Simulation summary

compound  space group  case  theory  result
CuMnO2  C2/m, monoclinic  Cu 2p3/2 level  r2SCAN+U  binding energy below the valence band edge 935.26 eV
Ca6MoO8  I4/mmm  Mo 3d5/2 core level  r2SCAN+U  binding energy below the valence band edge 229.18 eV
GeTe  Pnma  Te 3d5/2 core level  HSE  binding energy below the valence band edge 569.64 eV
CaV2O4  P2_1/c, monoclinic  O 1s level, reference: IrO2, in space group 136  r²SCAN  binding energy below the valence band edge 530.11 eV; binding energy shift ΔEB 0.11 eV; initial-state component of the XPS chemical shift -0.98 eV; screening contribution to the core-level shift 1.10 eV
Sr3SiO  Pnma, orthorhombic  O 1s level, reference: IrO2, in space group 136  r²SCAN  binding energy below the valence band edge 529.87 eV; binding energy shift ΔEB -0.13 eV; initial-state component of the XPS chemical shift -1.12 eV; screening contribution to the core-level shift 0.99 eV
PbZrO3  Amm2  Zr 3d core level, reference: zirconium, in space group 194  r²SCAN  binding energy below the valence band edge 179.47 eV; binding energy shift ΔEB 0.67 eV; initial-state component of the XPS chemical shift -1.41 eV; screening contribution to the core-level shift 2.07 eV
Ag3Sn2Si3P6  I-43m, cubic  Sn 3d level, reference: white tin, in space group 141  r²SCAN  binding energy below the valence band edge 485.76 eV; binding energy shift ΔEB 0.86 eV; initial-state component of the XPS chemical shift 0.43 eV; screening contribution to the core-level shift 0.43 eV
luzonite-type In0.25Ga0.75P  -  Ga 2p3/2 level  HSE  binding energy below the valence band edge 1113.55 eV
bismuthinite (bismuth trisulfide)  -  S 2p level, reference: 2H-TaS2, in space group 194  r²SCAN  binding energy below the valence band edge 160.12 eV; binding energy shift ΔEB -0.69 eV; initial-state component of the XPS chemical shift -0.65 eV; screening contribution to the core-level shift -0.04 eV
hexagonal perovskite Ba5Nb4O15  -  Nb 3d5/2 level  HSE  binding energy below the valence band edge 202.81 eV
Li4TaNb3O12  R3, rhombohedral  Li 1s level, reference: lithium, in space group 229  r²SCAN  binding energy below the valence band edge 52.42 eV; binding energy shift ΔEB -2.28 eV; initial-state component of the XPS chemical shift -4.53 eV; screening contribution to the core-level shift 2.25 eV
gadolinium titanate  Fd-3m, cubic  Ti 2p level, reference: titanium, in space group 194  r²SCAN  binding energy below the valence band edge 455.37 eV; binding energy shift ΔEB 1.57 eV; initial-state component of the XPS chemical shift -0.14 eV; screening contribution to the core-level shift 1.71 eV
MgCd2Se2S  Cmc2_1, orthorhombic  S 2p level, reference: 2H-TaS2, in space group 194  r²SCAN  binding energy below the valence band edge 160.54 eV; binding energy shift ΔEB -0.27 eV; initial-state component of the XPS chemical shift -1.09 eV; screening contribution to the core-level shift 0.82 eV
Ga3AlO6  R-3  Ga 2p3/2 core level  HSE  binding energy below the valence band edge 1111.77 eV
Bi2(SeO3)2(SeO4)  C2/c, monoclinic  Se 3d level, reference: 2H-NbSe2, in space group 194  r²SCAN  binding energy below the valence band edge 56.78 eV; binding energy shift ΔEB 3.68 eV; initial-state component of the XPS chemical shift 2.08 eV; screening contribution to the core-level shift 1.60 eV
MgV2O5  Cmcm, orthorhombic  Mg 2p3/2 level  r2SCAN+U  binding energy below the valence band edge 50.62 eV